Computed values

At the AM05 level, Cr2MoTaC2 (Pm) (remark: doubtful: it includes the strain energy of another functional's geometry) shows a ΔH_f of -0.23 eV atom⁻¹. At the LDA level, PtW (Pmma) (remark: doubtful: it includes the strain energy of another functional's geometry) shows a ΔH_f of -0.26 eV atom⁻¹. According to r²SCAN, PdZnO2 (R-3m) has a ΔH_f of -0.91 eV atom⁻¹. At the r²SCAN level, VTi4 (I4/m) shows a ΔH_f of 0.10 eV atom⁻¹. At the r²SCAN level, MgZrNi4 (F-43m) shows a ΔH_f of -0.38 eV atom⁻¹. At the GGA-PBEsol level, PtNbTa (Fmmm) shows a ΔH_f of -0.42 eV atom⁻¹. According to r²SCAN, Cu2HgSbSe4 (I-42m) has a ΔH_f of -0.19 eV atom⁻¹. According to r²SCAN, BiGaInAs (Pmm2) (1 + 1 superlattice) has a ΔH_f of -0.17 eV atom⁻¹.